{"formula": "MgSc4PdCu2", "sg": "R-3m", "xc": "r2SCAN-L", "density of states within about 0.4 eV of the Fermi energy [states/eV per atom]": 0.826}